LaInCdTeSe2 (No. 6) was studied in PET-OMAD-S (machine-learned potential), where its bulk modulus B0 equals 19 GPa.
NiNb (No. 221) was studied in PET-OMat-S (machine-learned potential), where its V/N equals 15 A^3/atom.
Ca4BiS2Cl (I4/mmm) was studied in PET-OMAD-S (machine-learned potential), where its C44 equals 20.81 GPa, its polycrystalline Poisson's ratio ν (Hill average) equals 0.250, its polycrystalline longitudinal sound velocity equals 4.723 km/s, its transverse elastic wave velocity in the polycrystal equals 2.727 km/s and its Debye temperature from elastic wave velocities equals 305.6 K.
Within r²SCAN, Cd6S5Te (No. 146) is found to have a V/N of 27 A^3/atom.